formula; symmetry; case; theory; remark; result
adsorbate-free Ru (0001) facet; -; "C atom (bonded to H and 2 C; one of 2 alike) of intact adsorbed Mo(C6H6)2, surface coverage 0.99 nm⁻²"; r2SCAN ΔSCF on r2SCAN+rVV10 geometries; "not checked against measurements; partly dissociated, with a bond stretched by over 18%; at best metastable, as a reacted form is lower"; "core-level C 1s binding-energy shift (relative to C bonded to H, 2 C and Mo in gaseous Mo(C6H6)2, after adding the adsorbate-free surface's work function) -0.58 eV; initial-state part of the C 1s shift (relative to C bonded to H, 2 C and Mo in gaseous Mo(C6H6)2, after adding the adsorbate-free surface's work function) 2.18 eV; final-state (screening) part of the C 1s shift (relative to C bonded to H, 2 C and Mo in gaseous Mo(C6H6)2, after adding the adsorbate-free surface's work function) -2.76 eV"
gas-phase reaction Ga(NMe2)2(OH) → Ga(NMe2)2 + OH; -; -; PBE0-D3(BJ); not checked against measurements; "reaction enthalpy for bond cleavage at 298 K 419.9 kJ/mol; reaction entropy at a temperature of 298 K and a pressure of 1 bar 150 J/(mol K)"
amorphous In-Zn oxide (In:Zn = 5:1); -; O atom (bonded to 2 In and 1 Zn at 1.93 to 2.09 Å), defect-free, quenched sample 2; r2SCAN with semicore states; "such values missed their lab check; a learned potential made the glass"; ¹⁷O C_Q 4.75 MHz
aqueous complex formation ([Pb(H2O)6]^2+ + C3H4N2 = [Pb(C3H4N2)(H2O)3]^2+ + 3 H2O); -; ligand, in any protonation state: imidazole; r2SCAN-D4/SMD//B3LYP-D4 with no outer waters; "the same calculation in ωB97M-V/SMD missed its lab check; the method's mean absolute error on like measurements is 8.8 log units"; log K for binding at 25 °C 2.5
amorphous In-Ga-Zn oxide (In:Ga:Zn = 3:2:1); -; "O atom (bonded to 3 In and 1 Zn; 3.97 Å from the defect) at an O vacancy holding one H (charge -1; as H on metal; the missing O was bonded to 3 In and 1 Ga; nearest metals Ga at 2.0 Å, In at 2.3 Å, In at 2.3 Å, In at 2.8 Å and Zn at 3.5 Å)"; r²SCAN; "such values missed their lab check; a learned potential made the glass; it may ionize in a larger cell; metals trap two of the electrons, and in HSE06 such forms are almost never as stable as charge +1; includes a lasting rearrangement of the glass"; "¹⁷O C_Q 3.41 MHz; electric-field-gradient (EFG) asymmetry η 0.53"
t-Hf0.25Zr0.75O2 (space group P42/nmc) with uncompensated vacancies on 6.25% of the O sublattice; -; stress-free, Zr24Hf8O60 SQS supercell, one configuration; LDA; not checked against measurements; calculated VBM–CBM gap (counting any defect levels) 0.65 eV
[Ce(C2O4)(H2O)6]²⁺ complex in water; -; "square antiprismatic, singlet, ligand bound by 2 carboxyl O; ligand, in any protonation state: oxalate"; ωB97M-V/SMD//B3LYP-D4 with no outer waters; -; "IAO partial charge of Ce 1.55 e; intrinsic atomic orbital charge on the oxalate ligand -1.00 e; average net charge per water ligand from IAO population analysis 0.24 e; maximum hydrogen IAO charge 0.443 e"
Lu,Nb-codoped polar orthorhombic ZrO2 (Pca2₁) with 3.12% Lu and 3.12% Nb on the cation sites; -; mechanically free, single SQS configuration Zr30LuNbO64, uniform polarization flip, spacer layers turn polar and polar layers turn into spacers; PBEsol; "the same calculation in r2SCAN+rVV10 missed its lab check; another path to the same state is lower; real films switch at far lower fields"; "ideal coercive field from the steepest point of the switching energy profile, forward 15.2 MV/cm; backward intrinsic coercive field (maximum-slope estimate from the switching path) 15.2 MV/cm"
quartz (SiO2); P3221; C_Si–Ga_Si complex, charge -1, C1 symmetry, local vibrational mode: the 3rd highest of 5, in a phonon gap; r²SCAN; -; "fraction of the mode's kinetic energy on one O atom 1.43 Å from the defect C atom 0.35; fraction of the mode's kinetic energy on one O atom 1.41 Å from the defect C atom 0.17; KE(defect C)/KE(mode) 0.15; mode kinetic energy fraction on the top contributor of 3 nearby Si atoms 0.15; fraction of the mode's kinetic energy on one O atom 1.42 Å from the defect C atom 0.04; modal KE fraction (nearby Si, 2nd highest value of 3) 0.03"
amorphous InGaZnO_x (In/Ga/Zn molar ratio 5/1/6); -; O atom (bonded to 2 In and 2 Zn at 2.00 to 2.19 Å), melt-quench model no. 2, without defects; r²SCAN; "such values missed their lab check; a learned potential made the glass; the sign means little, as η is near 1"; "¹⁷O C_Q 3.22 MHz; electric-field-gradient (EFG) asymmetry η 0.94"
Si0.5Ge0.5(100)-(2×1) with its dimer atoms each bearing one F; -; etch step (*Ge)(*GeF)(*Si)SiF + F(g) → (*Ge)(*Si)SiF2 + *GeF• (F• breaking the Si-Ge dimer bond, from the Si side), initial bond lengths at one Si site: Si–F 1.59 Å, Si–Si 2.36 Å, Si–Ge 2.39 and 2.47 Å, cell area 1.22 nm²; r2SCAN+rVV10; one random arrangement of the alloy; reaction ZPE change, ΔZPE_rxn (product minus separated reactants) 0.06 eV
the gas-phase dissociative ionization e⁻ + ZnMe(nBu) → Zn(nBu)⁺ + CH3 + 2 e⁻; -; -; r2SCAN-D4//ωB97X-D3(BJ); not checked against measurements; thermodynamic threshold energy at 0 K 9.70 eV
a shorted capacitor of tetragonal (P4mm) PbTiO3 (001) between Ir-ended IrAl(001) electrodes; -; 17 cation planes thick, ending in TiO2, CsCl-type IrAl strained to fit the film, abrupt single-domain model, at the interface that the polarization points away from; r2SCAN+rVV10; "not checked against measurements; the electrode is strained by up to 8.3%"; "interplanar distance from the film's interfacial cation layer to the nearest electrode plane 2.32 Å; corrugation of the electrode plane nearest the film 0.00 Å; Q_Bader/A of the electrode's nearer half 2.02 e/nm²; avg. Bader charge, outermost film O -1.13 e; maximum height of the film's O atoms above its outermost cation plane 0.26 Å"
bare TiN(100); -; "reaction [C4H9N]H* + Ru(EtCp)2 → [C4H9N]Ru(EtCp)* + EtCpH (Ru(EtCp)2 = bis(ethylcyclopentadienyl)ruthenium) at a full inhibitor layer of butylamine (bound by BuNH2 → C4H10N* + ½ H2; 5.6 per nm²), less one molecule per cell,, 1.78 nm² cell, gas at 10 Pa"; transition-state theory on rev-vdW-DF2//r2SCAN+rVV10; "not checked against measurements; a lower path may exist; from a constrained structure, not a true saddle; the final products' energy is unknown; with estimated vibrations"; "common logarithm of the net per-site reaction rate in s⁻¹ at 150 °C, competition from other reactions ignored -67.8; common logarithm of the net per-site reaction rate in s⁻¹ at 250 °C, competition from other reactions ignored -55.0; common logarithm of the net per-site reaction rate in s⁻¹ at 350 °C, competition from other reactions ignored -46.3"
Co adatom on bare GaAs(110); -; -; r2SCAN+rVV10; "this method missed its lab check on metal adatoms; it lies within the top layers, so is no ordinary adatom"; ΔE_ads from the free atom (negative = exothermic) -3.065 eV
bare, unpassivated (0001) surface of the α polymorph of Al2O3; -; "N atom (in C4H12NSi; bonded to 2 C and Si, and to Al of the surface) of reacted SiH3(NEt2) (split into C4H12NSi (on Al and O) and H (on Al)), surface coverage 0.73 nm⁻²"; r2SCAN ΔSCF on r2SCAN+rVV10 geometries; "not checked against measurements; other products may be lower"; "core-level N 1s binding-energy shift (relative to N bonded to 2 C and Si in gaseous SiH3(NEt2)) 0.49 eV; initial-state part of the N 1s shift (relative to N bonded to 2 C and Si in gaseous SiH3(NEt2)) 1.57 eV; final-state (screening) part of the N 1s shift (relative to N bonded to 2 C and Si in gaseous SiH3(NEt2)) -1.08 eV"
dissociative electron attachment to gas-phase AsFBr2 yielding Br⁻ and AsFBr; -; -; ωB97M-V//ωB97X-D3(BJ); not checked against measurements; thermodynamic threshold energy at 0 K -0.63 eV
monoclinic HfO2; P21/c; Fe_Hf, μ_tot(q = -1) = 5 μB, μ_tot(q = -2) = 4 μB; DD-r2SCAN; -; "configuration coordinate displacement ΔQ for the -1/-2 transition 1.60 amu^½ Å; maximum atomic displacement between charge states -1 and -2 0.15 Å"
[Zr(C6H5O7)(OH)(H2O)4](aq); -; "square antiprismatic, singlet, ligand bound by 1 alcohol O and 2 carboxyl O, protonated at carboxyl O; ligand, in any protonation state: citrate"; ωB97M-V/SMD//B3LYP-D4 with 12 explicit outer waters; -; net IAO charge on the outer-sphere waters 0.13 e
reaction of [Zn(H2O)6]²⁺ with NH2OH in water to give [Zn(NH2OH)(H2O)5]²⁺ and H2O; -; ligand, in any protonation state: hydroxylamine; DLPNO-CCSD(T)/CBS//B3LYP-D4 plus ωB97M-V/SMD solvation with no outer waters; "the same calculation in ωB97M-V/SMD missed its lab check; the method's mean absolute error on like measurements is 9.5 log units; a structure keeps a stray imaginary mode"; log K for binding at 25 °C 1.2
Au adatom on free-standing penta-PdSe2 monolayer; -; -; HSE06; such sites, shapes and spins missed their lab check; "N_↑ − N_↓ (q = +1) 0.0 Bohr magnetons; d(Au–Se) to the nearest neighbour at q = +1 2.57 Å; vertical height of Au above the outermost atomic layer of the monolayer, charge state +1 1.15 Å; Bader charge of Au for the defect in charge state +1 0.18 e; N_↑ − N_↓ (q = 0) 1 Bohr magnetons; d(Au–Se) to the nearest neighbour at q = 0 2.38 Å"
Ga/GaSe monolayer with one upper-face Se monovacancy (one Ga atom, no substrate); -; -; rev-vdW-DF2 on r2SCAN+rVV10 geometries; "not checked against measurements; may not be converged; a trap on the path costs more to leave"; "E_b(top→bottom) through the sheet, referenced to the landing site 2.17 eV; E_a for penetration of the sheet from below, from the landing site 2.02 eV"
Ta; Im-3m; interstitial Ag; r²SCAN; -; "q_Bader(Ag) -1.23 e; atomic magnetic moment of silver 0.0 Bohr magnetons; defect relaxation volume 25.9 Å³; nearest Ag–Ta separation 2.38 Å"
gas-phase reaction GaH2(NMe2) → GaH(NMe2) + H; -; -; a collision-limit estimate on ωB97M-V//PBE0-D3(BJ); not checked against measurements; "log₁₀ of the upper-bound high-pressure-limit rate coefficient in s⁻¹ at 200 °C -20.9; log₁₀ of the upper-bound high-pressure-limit rate coefficient in s⁻¹ at 300 °C -14.3; log₁₀ of the upper-bound high-pressure-limit rate coefficient in s⁻¹ at 400 °C -9.6"
amorphous form of In2O3; -; "O atom (of a hydroxyl; neighbours In at 2.23 Å (which has 6 O), In at 2.28 Å (6 O), In at 2.38 Å (6 O), In at 2.58 Å (6 O); H at 0.970 Å; 0.97 Å from the defect) at interstitial H (charge +1; as a hydroxyl; nearest metals In at 2.5 Å, In at 2.5 Å, In at 2.6 Å, In at 2.7 Å and In at 2.8 Å)"; LAK with a full core hole on r2SCAN geometries; "such values missed their lab check; a learned potential made the glass"; "E_onset(with defect) − E_onset(without defect) for the same atom's O K-edge absorption 2.35 eV; O K-edge XANES centroid shift (same atom, with defect minus without) 1.11 eV"
an isolated pair of neutral N and Sc atoms; -; lowest electronic state found, spin-unrestricted; scalar-relativistic MP2; "the basis may hold a barely bound electron too tightly; unlike r2SCAN's"; number of spin-up minus spin-down electrons with the atoms 0.5 Å apart 2
amorphous InGaZnO_x (In/Ga/Zn molar ratio 2/1/1); -; Ga atom (bonded to 4 O at 1.85 to 2.00 Å), melt-quench model no. 6, without defects; LAK on r2SCAN geometries; "such values missed their lab check; a learned potential made the glass"; gallium-71 quadrupolar coupling C_Q 21.9 MHz
bulk InF3; R-3c; etch reaction InF3(s) + 2 CO(g) → InF3(CO)2(g); RPBE//r2SCAN+rVV10; only r2SCAN+rVV10 has a lab check's verdict; total reaction energy per atom removed 1.42 eV
Al0.25Ga0.75N/GaN(0001) with the Al0.25Ga0.75N coherently strained to the substrate; -; "Ga atom (bonded to 1 H at 1.83 Å and 4 N at 1.98 to 2.03 Å; bonded to the added H; 6.1 Å into the Al0.25Ga0.75N from the interface at the N face (000-1) of GaN) at interstitial H (charge -1; 5.4 Å into the Al0.25Ga0.75N from the interface at the N face (000-1) of GaN) in a stack"; HSE06 ΔSCF; "atoms' shifts narrowly missed their lab check; one small model of the interface; the alloy is an ordered stand-in"; Ga 2p core-level shift relative to the same atom in the defect-free structure -0.72 eV
borophosphosilicate glass with three B and two P to 14 Si (modelled as Si28B6P4O75); -; reaction P=O + NH3 → P(NH2)-OH of one molecule with one P=O bond, at one 1.45 Å bond picked for a low transition state, with the attacked P bonded to O at 1.45, O at 1.56, O at 1.57 and O at 1.58 Å, and the double bond's O to P at 1.45 Å, the 2nd of 2 such; r2SCAN+rVV10; the glass is a bond-switching model; "calculated E_LUMO − E_HOMO at Γ for the starting cell without the molecule 5.76 eV; calculated zone-center band gap of the supercell with the intact molecule next to the reaction site 4.77 eV; calculated band gap E_g at Γ for the transition structure 4.97 eV; calculated Γ-point band gap of the product supercell 4.81 eV"
the gas-phase dissociative electron attachment e⁻ + Mo(NtBu)Cl → MoCl + NtBu⁻; -; -; r2SCAN-D4//ωB97X-D3(BJ); not checked against measurements; thermodynamic threshold energy at 0 K 4.27 eV
amorphous form of Ga2O3; -; "O atom (bonded to 3 Ga; 3.16 Å from the defect) at an O vacancy holding two H (charge +2; as one H on metal and a hydroxyl; the missing O was bonded to 3 Ga; nearest metals Ga at 1.8 Å, Ga at 1.8 Å, Ga at 2.6 Å, Ga at 3.1 Å and Ga at 3.5 Å)"; LAK on r2SCAN geometries; "such values missed their lab check; a learned potential made the glass"; ¹⁷O C_Q 6.49 MHz